First-principles data

Al₅NiPt₃ in P3m1, #156, (112̄0)-oriented surface, film thickness 8.3 Å by r2SCAN -> mean NN distance 2.450 Å, height difference between the highest and lowest nuclei in the film 6.563 Å, shortest nearest-neighbor distance 2.397 Å
FGeSr in R3̄m, #166, (112̄0)-oriented surface, film thickness 8.1 Å by r2SCAN -> mean NN distance 2.455 Å, height difference between the highest and lowest nuclei in the film 6.582 Å, shortest nearest-neighbor distance 2.432 Å
CoHf₄P in P4/mcc, #124, (1 0 1)-oriented surface, film thickness 4.0 Å by r2SCAN -> mean NN distance 2.527 Å, height difference between the highest and lowest nuclei in the film 2.635 Å, shortest nearest-neighbor distance 2.333 Å
TaPt2, (001) film, about 8 Å thick ({11-20} on the underlying hexagonal axes), with Al for the outermost Ta by PBEsol -> mean NN distance 2.574 Å, thickness d from the bottommost to the topmost atom 6.904 Å, distance from a substituted site to the nearest host atom in the film 2.560 Å
InPd₂Sb in P2₁/c, #14, (0 1 0)-oriented surface, film thickness 9.4 Å by r2SCAN -> mean NN distance 2.666 Å, height difference between the highest and lowest nuclei in the film 8.822 Å, shortest nearest-neighbor distance 2.635 Å
D4 AgSbTe₂, (1 1 0)-oriented surface, film thickness 6.0 Å by r2SCAN -> mean NN distance 2.811 Å, height difference between the highest and lowest nuclei in the film 4.039 Å, shortest nearest-neighbor distance 2.784 Å
GaHf₃Sb₂Zr₃ in P6̄2m, #189, (101̄0)-oriented surface, film thickness 13.0 Å by r2SCAN -> mean NN distance 2.825 Å, height difference between the highest and lowest nuclei in the film 11.26 Å, shortest nearest-neighbor distance 2.675 Å
Ag₂NiZn₅ in I4/mmm, #139, (1 0 0)-oriented surface, film thickness 8.0 Å by r2SCAN -> mean NN distance 2.519 Å, height difference between the highest and lowest nuclei in the film 6.857 Å, shortest nearest-neighbor distance 2.368 Å
Ga3AlP3As in Pmm2, (100) surface, 9.7 Å film by HSE06 -> mean NN distance 2.362 Å, height difference between the highest and lowest nuclei in the film 8.434 Å, shortest nearest-neighbor distance 2.328 Å
Pt₃Ru, thin (110)-oriented layer, slab thickness ca. 10 Å, Miller indices {100} in the underlying cubic lattice, Pd substitution at the outermost Pt positions by PBEsol -> mean NN distance 2.631 Å, thickness d from the bottommost to the topmost atom 7.694 Å, distance from a substituted site to the nearest host atom in the film 2.633 Å
Fe3Pt2Pd in P4/mmm, (110) surface, 7.6 Å film by PBEsol -> mean NN distance 2.587 Å, height difference between the highest and lowest nuclei in the film 5.717 Å, shortest nearest-neighbor distance 2.552 Å
KLaS₂ in R3̄m, #166, (112̄0)-oriented surface, film thickness 10.6 Å by HSE06 -> mean NN distance 2.894 Å, height difference between the highest and lowest nuclei in the film 8.562 Å, shortest nearest-neighbor distance 2.752 Å
AgMgP in F4̄3m, #216, (1 1 0)-oriented surface, film thickness 6.4 Å by HSE06 -> mean NN distance 2.588 Å, height difference between the highest and lowest nuclei in the film 4.534 Å, shortest nearest-neighbor distance 2.551 Å
CuInNbRh in F4̄3m, #216, (1 1 0)-oriented surface, film thickness 4.4 Å by r2SCAN -> mean NN distance 2.614 Å, height difference between the highest and lowest nuclei in the film 2.857 Å, shortest nearest-neighbor distance 2.463 Å
Ag₃Cu₇ in P4/mmm, #123, (1 1 0)-oriented surface, film thickness 6.0 Å by r2SCAN -> mean NN distance 2.508 Å, height difference between the highest and lowest nuclei in the film 4.120 Å, shortest nearest-neighbor distance 2.374 Å
At₂Pb in R3̄m, #166, two-dimensional crystal, 3L by r2SCAN+rVV10 -> mean NN distance 3.312 Å, thickness d from the bottommost to the topmost atom 18.56 Å, mean interlayer distance 7.309 Å